DFT results

When hexagonal tantalum sulfide Ta3S4 (space group P6_3/m) is calculated with DFT (r2SCAN), the B_0 is 102 GPa.